Computed values

When an O vacancy with added F near the interface of HfO2/SiO2 on Si0.75Ge0.25(001) strained to Si (0.1 Å inside the amorphous SiO$_2$ layer, measured from interface 1 with the upper (001) face of Si$_{0.75}$Ge$_{0.25}$) is calculated with TASK (remark: one site in one model; shallow levels aren't counted), the equilibrium trap charge state with the Fermi level at E$_v$ of Si$_{0.75}$Ge$_{0.25}$ is 1 e and the charge state with the lowest formation energy for E$_F$ at the CBM of Si$_{0.75}$Ge$_{0.25}$ is -1 e.

We ran HSE06 on a Si dangling bond (backed by three O) near the interface of SiO2 on Si0.75Ge0.25(110) strained to Si (4.3 Å into the amorphous SiO2 from interface 2) (remark: one site in one model; shallow levels aren't counted) and found that its equilibrium trap charge state with the Fermi level at E$_v$ of Si$_{0.75}$Ge$_{0.25}$ is 1 e and its charge state with the lowest formation energy for E$_F$ at the CBM of Si$_{0.75}$Ge$_{0.25}$ is 0.00 e.